Computed values

DFT (r2SCAN) gives ZnMgSi2N4 (space group Pc) (remark: doubtful: it includes the strain energy of another functional's geometry) an energy relative to the composition-weighted average of MgSiN2 and ZnSiN2 in their Pna21 forms of -3.175 meV per atom.
PBE+D3(BJ) gives ZnMg3Si4N8 (space group P1) (remark: doubtful: it includes the strain energy of another functional's geometry) an energy relative to the composition-weighted average of MgSiN2 and ZnSiN2 in their Pna21 forms of -1.548 meV per atom.
hybrid DFT (HSE06) predicts that Zn3MgSi4N8 (space group P1) (remark: doubtful: it includes the strain energy of another functional's geometry) has an energy relative to the composition-weighted average of MgSiN2 and ZnSiN2 in their Pna21 forms of -1.289 meV per atom.